Calculated properties

Crystal	Symmetry	System	Functional	Electronic DOS in a window of about ±0.2 eV centered on the Fermi energy [states/eV per atom]
TiRu2Si	Fm-3m	(110) surface, 10.5 Å film	PBEsol	0.436
PtIn<sub>2</sub>	I4/mcm	(101) surface, thickness t = 4.2 Å	r2SCAN	0.606